{"compound": "amorphous InGaZnO4 (cooled at 3 K/ps)", "system": "O atom (of a hydroxyl; neighbours In at 2.19 Å (which has 5 O), In at 2.19 Å (6 O), In at 2.30 Å (5 O); H at 0.974 Å; 0.97 Å from the defect) at an O vacancy holding two H (charge +2; as one H on metal and a hydroxyl; the missing O was bonded to 2 In and 1 Zn; nearest metals In at 2.1 Å, Zn at 2.1 Å, In at 2.2 Å, Ga at 2.9 Å and Zn at 3.4 Å)", "method": "r2SCAN ΔSCF", "remark": "a learned potential made the glass; without the cell's charged background, about 0.2 eV higher per unit of positive charge", "ΔBE(O 1s) relative to the O mean in the defect-free film [eV]": 1.74}